Relaxed structures from a DFT study of interstitial C near the interface of SiO2 on Si(001) (model 2)

They can include metastable forms and reference structures, such as a clean host or a free molecule. Learned potentials proposed many of the starting structures, and made any amorphous part.

A periodic cell (CH6O84Si167, charge -1, net moment 1 μB), relaxed in r2SCAN:
258
Lattice="12.1738 0 0 0 12.1738 0 0.0833 -0.0539 29.9199" pbc="T T T"
H 12.121 8.19 0.059
Si 9.068 6.958 0.206
Si 7.02 10.75 0.543
Si 4.11 5.245 0.683
O 7.848 7.939 0.657
Si 0.938 0.406 0.81
O 8.604 5.581 0.92
H 3.524 1.229 1.117
Si 10.052 3.005 1.062
O 3.858 6.8 1.052
Si 11.164 7.758 1.091
O 2.045 11.42 1.136
Si 4.908 1.759 1.222
Si 0.015 4.091 1.227
Si 10.908 11.643 1.245
Si 7.313 8.845 1.938
O 2.985 9.102 1.876
Si 6.145 0.056 2.212
Si 8.733 4.588 2.218
Si 1.132 2.331 2.294
Si 4.735 3.755 2.377
Si 3.538 7.653 2.409
Si 9.919 1.152 2.463
Si 12.051 6.068 2.461
Si 10.992 9.66 2.46
Si 2.512 10.565 2.451
Si 6.742 4.273 3.526
Si 5.587 8.003 3.497
Si 7.932 0.666 3.626
Si 9.031 9.191 3.613
Si 4.351 11.499 3.608
Si 2.953 3.007 3.678
Si 1.795 6.679 3.697
Si 10.268 5.458 3.813
Si 0.634 10.229 3.821
Si 11.641 1.814 3.865
Si 6.132 6.129 4.883
Si 3.68 1.169 4.965
Si 7.314 2.481 4.982
Si 2.393 4.845 5.044
Si 9.637 7.351 5.036
Si 4.941 9.719 5.005
Si 8.495 10.998 5.006
Si 0.048 12.113 5.122
Si 10.974 3.659 5.15
Si 1.221 8.436 5.158
Si 5.491 1.833 6.338
Si 4.296 5.488 6.295
Si 1.899 0.578 6.403
Si 9.114 3.041 6.419
Si 7.854 6.707 6.394
Si 11.502 7.893 6.421
Si 3.103 9.104 6.388
Si 6.707 10.366 6.391
Si 10.334 11.547 6.395
Si 0.619 4.278 6.477
Si 6.103 0.015 7.727
Si 4.891 3.667 7.699
Si 3.684 7.285 7.728
Si 9.739 1.202 7.755
Si 1.259 2.41 7.762
Si 8.502 4.882 7.757
Si 12.149 6.099 7.808
Si 7.276 8.536 7.752
Si 10.94 9.735 7.766
Si 2.496 10.939 7.753
Si 7.919 0.598 9.105
Si 11.589 1.79 9.103
Si 3.085 3.048 9.1
Si 6.688 4.259 9.116
Si 10.323 5.476 9.141
Si 1.845 6.726 9.107
Si 5.461 7.933 9.121
Si 9.104 9.127 9.102
Si 0.633 10.358 9.079
Si 4.306 11.574 9.112
Si 10.951 3.614 10.445
Si 2.467 4.885 10.442
Si 3.699 1.214 10.472
Si 7.286 2.404 10.465
Si 6.092 6.114 10.456
Si 9.73 7.335 10.472
Si 1.251 8.573 10.465
Si 4.876 9.764 10.5
Si 8.524 10.949 10.469
Si 0.03 12.146 10.488
Si 1.888 0.574 11.829
Si 9.124 2.978 11.796
Si 0.619 4.263 11.754
Si 4.29 5.489 11.825
Si 7.901 6.747 11.819
Si 11.57 8.001 11.79
Si 6.705 10.393 11.845
Si 10.361 11.512 11.836
Si 5.487 1.816 11.885
Si 3.048 9.178 11.876
Si 12.164 6.139 13.027
Si 1.286 2.444 13.087
Si 8.487 4.847 13.057
Si 9.709 1.136 13.172
Si 4.908 3.682 13.218
Si 3.681 7.317 13.172
Si 7.355 8.608 13.2
Si 6.061 -0.017 13.28
Si 10.993 9.75 13.299
Si 2.447 10.967 13.323
Si 11.63 1.765 14.349
Si 10.307 5.54 14.306
Si 1.784 6.691 14.404
Si 3.047 3.086 14.519
Si 5.53 7.965 14.505
Si 7.9 0.559 14.623
Si 6.78 4.271 14.555
Si 9.149 9.16 14.673
Si 0.616 10.392 14.741
Si 4.272 11.527 14.74
Si 11.118 3.715 15.451
Si 2.343 4.923 15.812
Si 6.369 6.216 15.817
Si 9.439 7.109 15.836
Si 3.684 1.322 15.94
Si 7.52 2.487 15.924
Si 1.174 8.38 15.918
Si 12.172 0.194 15.995
Si 4.864 9.591 16.098
Si 8.517 10.972 16.131
O 7.906 6.667 16.402
Si 4.177 6.038 16.955
Si 11.499 7.4 17.091
Si 10.137 0.213 17.233
Si 5.597 2.038 17.158
C 10.671 3.667 17.204
Si 3.211 8.232 17.249
Si 1.798 1.021 17.324
Si 0.12 4.465 17.354
Si 9.346 2.53 17.539
Si 6.75 10.012 17.526
O 12.16 6.06 17.765
O 5.296 3.38 18.026
O 5.992 0.91 18.256
O 11.272 8.428 18.332
H 2.133 12.085 18.256
Si 1.449 3.06 18.599
Si 4.276 4.465 18.659
O 3.002 8.556 18.859
O 8.651 2.747 19.031
O 2.889 3.701 19.032
Si 6.053 11.676 19.021
O 8.841 7.823 19.294
Si 7.303 8.423 19.288
Si 10.517 11.641 19.394
O 6.259 7.176 19.464
Si 10.211 8.667 19.508
O 9.767 10.204 19.468
O 4.573 11.41 19.653
O 12.086 11.619 19.871
O 0.665 2.788 20
O 4.93 4.966 20.06
O 7.122 11.823 20.232
Si 2.951 8.341 20.461
H 7.156 9.228 20.527
O 9.719 0.272 20.553
Si 8.827 3.004 20.612
Si 5.401 6.403 20.616
O 2.33 0.026 20.859
O 1.463 7.895 20.913
O 10.972 8.449 20.9
O 10.394 2.986 21.007
O 4.079 7.282 20.961
Si 3.672 11.281 20.982
O 8.182 4.404 21.127
Si 8.233 0.281 21.209
O 3.255 9.742 21.193
Si 0.748 12.04 21.205
Si 11.939 2.673 21.32
O 8.004 1.868 21.443
Si 12.217 7.79 21.674
O 11.833 6.223 21.755
O 0.089 1.184 21.876
O 6.325 6.087 21.923
O 4.576 11.713 22.249
O 0.664 10.858 22.283
Si 7.246 4.827 22.384
O 0.187 3.723 22.468
H 8.186 11.739 22.483
O 6.334 3.565 22.845
Si 12.031 5.207 22.98
O 0.065 8.521 23.139
Si 12.208 10.095 23.538
O 8.161 5.215 23.677
Si 4.583 -0.014 23.792
O 4.905 1.562 23.822
O 1.13 5.773 23.783
O 10.705 10.669 23.78
O 10.763 5.305 23.966
Si 6.036 2.655 24.144
O 3.121 11.843 24.415
Si 9.406 4.777 24.621
O 5.711 11.389 24.647
O 9.558 3.162 24.723
O 7.322 1.867 24.762
O 8.203 10.572 24.801
O 0.956 10.37 24.854
O 5.575 6.313 24.993
O 6.282 8.854 24.962
Si 9.722 11.058 25.009
O 3.215 5.161 25.08
O 9.636 0.507 25.171
Si 1.634 5.378 25.243
O 5.452 3.677 25.251
Si 8.817 1.895 25.396
Si 6.712 10.36 25.361
Si 2.359 10.904 25.477
Si 4.72 5.065 25.574
O 0.94 3.96 25.656
Si 6.032 7.574 25.898
O 3.306 9.659 25.896
O 9.231 5.43 26.101
O 1.284 6.605 26.242
O 10.324 10.183 26.228
O 2.877 2.387 26.601
O 7.387 7.225 26.706
O 0.419 1.531 26.835
Si 1.351 2.881 26.8
O 2.101 11.703 26.857
O 8.739 2.186 26.986
O 4.866 7.894 26.973
O 6.659 10.512 26.993
H 3.611 2.668 27.159
O 4.711 5.183 27.189
Si 8.287 6.011 27.278
Si 3.728 8.979 27.312
O 12.014 8.49 27.517
Si 1.089 7.422 27.627
Si 11.118 9.86 27.585
Si 0.89 0.203 27.675
O 7.306 4.809 27.775
O 11.99 11.191 27.896
O 2.424 8.286 27.969
O 5.425 2.921 28.101
O 1.135 3.671 28.178
Si 5.775 4.51 28.188
O 5.499 0.29 28.26
O 4.403 10.056 28.331
Si 5.823 10.862 28.366
O 9.276 0.137 28.482
Si 8.866 1.705 28.509
O 9.155 6.598 28.519
O 0.916 6.267 28.767
O 9.978 9.768 28.76
Si 5.858 1.667 29.045
O 1.292 0.727 29.158
O 7.455 1.809 29.286
Si 1.315 4.773 29.323
O 9.87 2.642 29.367
Si 9.381 11.086 29.58
O 5.515 5.118 29.653
O 2.893 4.71 29.755

A periodic cell (CH6O84Si167), relaxed in r2SCAN:
258
Lattice="12.1738 0 0 0 12.1738 0 0.0833 -0.0539 29.9199" pbc="T T T"
H 12.128 8.193 0.063
Si 9.072 6.96 0.205
Si 7.023 10.751 0.539
Si 4.112 5.244 0.679
O 7.854 7.944 0.654
Si 0.939 0.406 0.808
O 8.605 5.587 0.925
H 3.526 1.228 1.12
Si 10.057 3.006 1.06
O 3.855 6.797 1.052
Si 11.166 7.76 1.091
O 2.047 11.42 1.138
Si 4.911 1.759 1.22
Si 0.02 4.092 1.225
Si 10.91 11.643 1.245
Si 7.315 8.846 1.934
O 2.984 9.101 1.88
Si 6.148 0.056 2.21
Si 8.735 4.587 2.215
Si 1.134 2.331 2.293
Si 4.736 3.755 2.375
Si 3.538 7.651 2.408
Si 2.514 10.565 2.45
Si 9.921 1.153 2.462
Si 12.052 6.068 2.461
Si 10.994 9.66 2.46
Si 6.742 4.27 3.524
Si 5.588 8.001 3.494
Si 7.934 0.664 3.623
Si 9.032 9.189 3.612
Si 4.354 11.498 3.606
Si 2.955 3.007 3.676
Si 1.795 6.678 3.697
Si 10.269 5.455 3.812
Si 0.636 10.228 3.822
Si 11.643 1.812 3.863
Si 6.132 6.126 4.879
Si 3.682 1.168 4.962
Si 7.313 2.477 4.98
Si 2.393 4.843 5.043
Si 9.637 7.349 5.033
Si 4.941 9.716 5.002
Si 8.494 10.996 5.004
Si 10.974 3.656 5.149
Si 0.048 12.111 5.122
Si 1.224 8.434 5.158
Si 5.491 1.829 6.338
Si 4.296 5.486 6.293
Si 1.9 0.576 6.399
Si 9.113 3.037 6.416
Si 7.853 6.704 6.39
Si 11.502 7.889 6.418
Si 3.108 9.1 6.389
Si 6.706 10.363 6.388
Si 10.333 11.544 6.393
Si 0.62 4.276 6.476
Si 6.1 0.01 7.727
Si 4.89 3.665 7.695
Si 3.688 7.28 7.731
Si 7.273 8.532 7.748
Si 2.497 10.937 7.749
Si 9.734 1.198 7.752
Si 1.259 2.406 7.758
Si 8.5 4.878 7.753
Si 12.149 6.096 7.805
Si 10.939 9.731 7.763
Si 7.914 0.594 9.106
Si 11.587 1.783 9.095
Si 3.084 3.042 9.096
Si 6.686 4.255 9.114
Si 10.321 5.473 9.135
Si 1.846 6.723 9.105
Si 5.467 7.927 9.128
Si 9.099 9.123 9.095
Si 0.635 10.354 9.072
Si 4.304 11.564 9.114
Si 10.949 3.608 10.433
Si 2.469 4.88 10.437
Si 3.696 1.209 10.469
Si 7.275 2.402 10.466
Si 6.098 6.104 10.466
Si 9.724 7.332 10.463
Si 1.254 8.571 10.459
Si 4.873 9.755 10.507
Si 8.515 10.942 10.464
Si 12.197 12.137 10.481
Si 0.616 4.257 11.741
Si 1.884 0.557 11.817
Si 9.124 2.973 11.784
Si 4.287 5.481 11.827
Si 7.911 6.742 11.832
Si 11.56 8.014 11.77
Si 6.701 10.388 11.85
Si 10.353 11.497 11.826
Si 5.478 1.807 11.891
Si 3.043 9.169 11.884
Si 12.165 6.152 12.988
Si 1.286 2.431 13.065
Si 8.502 4.831 13.067
Si 9.688 1.123 13.151
Si 4.901 3.675 13.222
Si 3.678 7.304 13.179
Si 7.35 8.604 13.207
Si 6.056 -0.023 13.29
Si 10.979 9.743 13.299
Si 2.443 10.962 13.324
Si 11.627 1.724 14.315
Si 10.328 5.583 14.305
Si 1.755 6.705 14.392
Si 3.036 3.052 14.517
Si 5.521 7.97 14.511
Si 7.899 0.557 14.63
Si 6.786 4.245 14.556
Si 9.136 9.158 14.685
Si 0.605 10.39 14.729
Si 4.266 11.517 14.747
Si 11.08 3.687 15.37
Si 2.247 4.886 15.763
Si 6.331 6.191 15.79
Si 7.55 2.485 15.945
Si 9.399 7.108 15.862
Si 1.143 8.387 15.916
Si 12.17 0.183 15.995
Si 3.697 1.31 15.961
Si 4.85 9.583 16.112
Si 8.505 10.972 16.141
O 7.86 6.641 16.4
Si 4.079 6.005 16.977
C 10.783 3.649 17.119
Si 11.47 7.416 17.103
Si 10.149 0.189 17.246
Si 5.619 2.039 17.181
Si 1.796 1.002 17.328
Si 3.175 8.233 17.257
Si 0.187 4.501 17.372
Si 9.434 2.52 17.522
Si 6.736 10.012 17.538
O 12.17 6.083 17.767
O 5.296 3.392 18.024
O 6.025 0.926 18.286
O 11.249 8.438 18.343
H 2.116 12.068 18.265
Si 1.448 3.02 18.63
Si 4.257 4.439 18.689
O 2.982 8.556 18.861
O 8.766 2.841 18.996
Si 6.049 11.678 19.036
O 2.894 3.636 19.07
O 8.825 7.826 19.299
Si 7.283 8.414 19.299
O 6.239 7.162 19.446
Si 10.513 11.638 19.419
Si 10.194 8.669 19.53
O 9.754 10.207 19.495
O 4.561 11.432 19.649
O 12.08 11.623 19.886
O 0.6 2.776 19.987
O 4.912 4.964 20.072
O 7.124 11.784 20.244
Si 2.94 8.348 20.47
H 7.122 9.209 20.54
O 9.708 0.293 20.553
Si 8.836 3.041 20.598
Si 5.392 6.404 20.622
O 2.325 0.034 20.859
O 1.453 7.908 20.919
O 10.96 8.439 20.913
O 4.071 7.287 20.956
Si 3.67 11.293 20.988
O 10.377 2.986 21.08
O 8.181 4.434 21.108
Si 8.215 0.308 21.201
O 3.259 9.751 21.186
Si 0.749 12.037 21.222
O 7.949 1.898 21.338
Si 11.928 2.669 21.353
Si 12.212 7.789 21.691
O 11.84 6.22 21.76
O 0.092 1.181 21.895
O 6.323 6.095 21.92
O 4.578 11.724 22.247
O 0.67 10.847 22.286
Si 7.256 4.841 22.385
O 0.22 3.728 22.468
H 8.175 11.827 22.506
O 6.357 3.572 22.848
Si 12.05 5.209 22.991
O 12.232 8.52 23.152
Si 12.209 10.096 23.55
O 8.185 5.235 23.663
Si 4.586 -0.004 23.795
O 4.912 1.572 23.816
O 1.148 5.783 23.784
O 10.709 10.68 23.78
O 10.783 5.297 23.974
Si 6.046 2.661 24.146
O 3.123 11.851 24.412
Si 9.416 4.783 24.622
O 5.713 11.393 24.642
O 9.555 3.167 24.72
O 7.329 1.862 24.756
O 8.207 10.587 24.794
O 0.962 10.376 24.859
O 5.59 6.317 24.991
O 6.293 8.858 24.959
Si 9.726 11.065 25.012
O 3.229 5.166 25.081
O 9.647 0.514 25.176
Si 1.649 5.382 25.246
O 5.466 3.683 25.251
Si 8.821 1.898 25.399
Si 6.718 10.366 25.358
Si 2.366 10.912 25.48
O 0.952 3.962 25.648
Si 4.734 5.072 25.576
Si 6.042 7.58 25.897
O 3.314 9.668 25.894
O 9.235 5.437 26.098
O 1.291 6.606 26.246
O 10.326 10.182 26.226
O 2.884 2.398 26.606
O 7.394 7.231 26.71
O 0.425 1.536 26.833
Si 1.357 2.886 26.798
O 2.108 11.711 26.858
O 8.738 2.191 26.988
O 4.872 7.9 26.968
O 6.665 10.518 26.989
H 3.614 2.667 27.175
O 4.723 5.191 27.19
Si 8.293 6.017 27.279
Si 3.735 8.983 27.309
O 12.019 8.493 27.518
Si 1.096 7.426 27.628
Si 11.123 9.861 27.583
Si 0.892 0.208 27.673
O 7.316 4.814 27.779
O 11.993 11.195 27.89
O 2.43 8.292 27.967
O 5.433 2.927 28.102
O 1.129 3.679 28.173
Si 5.785 4.515 28.19
O 5.506 0.295 28.259
O 4.409 10.06 28.329
Si 5.827 10.866 28.361
O 9.279 0.139 28.482
Si 8.869 1.708 28.509
O 9.164 6.599 28.52
O 0.925 6.274 28.772
O 9.984 9.77 28.759
Si 5.864 1.671 29.044
O 1.292 0.73 29.158
O 7.46 1.812 29.292
Si 1.32 4.777 29.32
O 9.876 2.642 29.367
Si 9.385 11.087 29.577
O 5.522 5.12 29.657
O 2.898 4.704 29.752

A periodic cell (CH6O84Si167, charge +1, net moment 1 μB), relaxed in r2SCAN:
258
Lattice="12.1738 0 0 0 12.1738 0 0.0833 -0.0539 29.9199" pbc="T T T"
H 12.151 8.196 0.058
Si 9.081 6.948 0.189
Si 7.031 10.748 0.538
Si 4.128 5.262 0.672
O 7.87 7.93 0.667
Si 0.951 0.405 0.817
O 8.632 5.571 0.915
H 3.547 1.24 1.136
Si 10.075 3.007 1.092
O 3.911 6.816 1.067
Si 11.182 7.758 1.078
Si 4.934 1.768 1.223
Si 0.037 4.095 1.223
O 2.066 11.427 1.153
Si 10.923 11.642 1.256
Si 7.337 8.845 1.938
O 3.015 9.11 1.896
Si 6.166 0.058 2.215
Si 8.755 4.599 2.228
Si 1.154 2.336 2.296
Si 4.759 3.768 2.372
Si 3.57 7.66 2.421
Si 9.942 1.149 2.484
Si 12.076 6.075 2.456
Si 11.015 9.655 2.463
Si 2.536 10.572 2.463
Si 6.761 4.287 3.533
Si 5.614 8.013 3.518
Si 7.951 0.667 3.636
Si 9.054 9.195 3.621
Si 4.376 11.507 3.623
Si 2.978 3.012 3.679
Si 1.818 6.683 3.702
Si 10.296 5.469 3.817
Si 0.656 10.225 3.832
Si 11.67 1.815 3.874
Si 6.158 6.138 4.901
Si 3.701 1.175 4.98
Si 7.335 2.49 4.984
Si 2.418 4.848 5.05
Si 9.667 7.36 5.045
Si 4.964 9.726 5.027
Si 8.516 11.001 5.02
Si 0.072 12.111 5.132
Si 10.997 3.664 5.151
Si 1.251 8.436 5.174
Si 5.516 1.847 6.346
Si 4.318 5.492 6.308
Si 1.919 0.571 6.422
Si 9.138 3.045 6.42
Si 7.888 6.715 6.408
Si 11.529 7.896 6.438
Si 3.131 9.102 6.417
Si 6.732 10.372 6.414
Si 10.36 11.548 6.407
Si 0.642 4.279 6.481
Si 6.126 0.036 7.738
Si 4.915 3.676 7.715
Si 9.766 1.208 7.759
Si 1.277 2.411 7.77
Si 8.533 4.883 7.763
Si 12.17 6.094 7.819
Si 3.717 7.278 7.757
Si 7.314 8.542 7.775
Si 10.966 9.739 7.788
Si 2.507 10.932 7.787
Si 7.953 0.604 9.113
Si 11.61 1.794 9.117
Si 3.099 3.056 9.107
Si 6.723 4.263 9.126
Si 1.861 6.72 9.121
Si 5.51 7.919 9.146
Si 9.143 9.129 9.137
Si 0.643 10.349 9.131
Si 4.325 11.598 9.119
Si 10.348 5.465 9.158
Si 0.038 -0.011 10.526
Si 3.695 1.234 10.493
Si 7.324 2.41 10.472
Si 10.973 3.606 10.475
Si 2.477 4.884 10.46
Si 6.156 6.101 10.5
Si 9.759 7.317 10.497
Si 1.25 8.537 10.506
Si 4.921 9.781 10.475
Si 8.559 10.968 10.492
Si 9.152 2.965 11.835
Si 0.635 4.259 11.791
Si 4.311 5.495 11.817
Si 3.084 9.221 11.821
Si 6.743 10.374 11.845
Si 1.882 0.611 11.877
Si 5.518 1.81 11.863
Si 7.977 6.711 11.893
Si 11.571 7.936 11.862
Si 10.381 11.529 11.893
Si 12.169 6.068 13.144
Si 3.759 7.392 13.097
Si 1.252 2.474 13.182
Si 4.941 3.671 13.183
Si 8.601 4.81 13.163
Si 7.421 8.607 13.224
Si 6.062 12.138 13.249
Si 9.694 1.149 13.26
Si 11.004 9.731 13.312
Si 2.453 10.971 13.301
Si 1.853 6.842 14.31
Si 11.602 1.772 14.491
Si 3.108 3.066 14.52
Si 6.784 4.281 14.543
Si 5.579 7.99 14.503
Si 10.406 5.358 14.567
Si 7.835 0.527 14.66
Si 9.197 9.158 14.725
Si 0.628 10.389 14.711
Si 4.283 11.498 14.695
Si 2.807 5.163 15.553
Si 6.495 6.25 15.801
Si 3.633 1.232 15.924
Si 7.277 2.457 15.927
Si 9.547 7.099 15.889
Si 1.242 8.45 15.918
Si 12.117 0.097 16.04
Si 10.955 3.49 15.973
Si 4.899 9.612 16.09
Si 8.475 10.951 16.185
O 7.997 6.67 16.441
Si 4.398 6.166 16.96
C 0.166 3.568 17.123
Si 9.226 2.514 17.235
Si 1.263 4.968 17.225
Si 11.639 7.45 17.155
Si 10.068 0.212 17.3
Si 1.828 0.72 17.336
Si 5.41 1.957 17.254
Si 3.263 8.299 17.259
Si 6.729 9.948 17.578
O 0.418 6.234 17.787
O 4.781 3.157 18.183
H 2.237 11.76 18.199
O 6.02 0.867 18.285
Si 1.116 2.702 18.381
O 2.301 4.136 18.478
Si 4.012 4.522 18.546
O 11.27 8.321 18.462
O 9.047 3.322 18.673
O 3.012 8.55 18.866
Si 5.999 11.614 19.05
Si 7.207 8.29 19.344
O 8.78 7.782 19.368
O 9.712 10.174 19.357
O 6.182 7 19.475
Si 10.412 11.629 19.486
Si 10.147 8.646 19.562
O 4.49 11.414 19.622
O 0.541 2.751 19.874
O 11.994 11.62 19.903
O 4.485 4.97 20.023
Si 8.86 3.186 20.28
O 7.039 11.681 20.294
Si 2.895 8.368 20.48
O 7.84 1.974 20.574
Si 5.226 6.303 20.62
H 6.98 9.078 20.578
O 9.614 0.126 20.726
O 2.263 0.044 20.805
O 10.306 2.893 20.939
O 1.387 7.949 20.876
O 8.201 4.483 20.994
O 4.021 7.316 21.003
O 10.889 8.542 20.977
Si 3.609 11.307 20.974
Si 8.067 0.461 21.093
O 3.197 9.771 21.197
Si 0.699 12.046 21.217
Si 11.864 2.67 21.257
O 11.772 6.286 21.742
Si 12.164 7.85 21.696
O 0.063 1.218 21.851
O 6.139 5.834 21.874
O 4.516 11.762 22.219
O 0.134 3.78 22.317
Si 7.26 4.73 22.309
O 0.656 10.89 22.313
H 7.863 0.316 22.535
O 6.568 3.333 22.768
Si 11.993 5.234 22.936
O 0.07 8.552 23.163
O 8.148 5.233 23.573
Si 12.197 10.125 23.575
O 1.103 5.755 23.738
Si 4.553 -0.005 23.781
O 4.902 1.564 23.815
O 10.694 10.694 23.788
O 10.734 5.274 23.926
Si 6.079 2.604 24.137
O 3.094 11.857 24.404
Si 9.357 4.781 24.572
O 5.68 11.375 24.605
O 9.468 3.164 24.669
O 8.184 10.629 24.766
O 7.285 1.804 24.881
O 0.941 10.398 24.886
O 3.209 5.186 25.013
O 5.566 6.356 24.958
O 6.295 8.87 24.953
Si 9.708 11.077 25.019
O 5.487 3.749 25.096
O 9.653 0.525 25.195
Si 1.627 5.385 25.206
Si 6.703 10.382 25.344
Si 8.814 1.896 25.431
Si 4.717 5.092 25.507
Si 2.357 10.924 25.493
O 0.939 3.968 25.635
Si 6.027 7.594 25.889
O 3.307 9.677 25.892
O 9.183 5.448 26.04
O 1.277 6.619 26.199
O 10.287 10.178 26.23
O 2.905 2.433 26.517
O 7.372 7.238 26.709
O 0.439 1.545 26.833
Si 1.376 2.892 26.774
O 2.121 11.725 26.872
O 8.815 2.23 27.01
O 4.856 7.899 26.961
O 6.649 10.54 26.973
H 3.619 2.606 27.141
O 4.707 5.157 27.123
Si 8.27 6.014 27.256
Si 3.722 8.984 27.306
O 12.005 8.494 27.494
Si 1.081 7.424 27.594
Si 11.113 9.865 27.573
Si 0.891 0.214 27.675
O 7.295 4.802 27.738
O 2.413 8.287 27.949
O 11.988 11.2 27.864
O 5.42 2.912 28.074
Si 5.763 4.504 28.145
O 1.196 3.669 28.164
O 5.494 0.292 28.273
O 4.404 10.054 28.329
Si 5.82 10.865 28.358
O 9.289 0.149 28.495
Si 8.891 1.72 28.526
O 9.148 6.581 28.502
O 0.903 6.262 28.728
O 9.992 9.775 28.767
Si 5.867 1.675 29.036
O 1.288 0.724 29.164
O 7.463 1.825 29.27
Si 1.323 4.783 29.304
O 9.887 2.643 29.404
O 5.504 5.122 29.607
Si 9.394 11.092 29.585
O 2.888 4.751 29.776
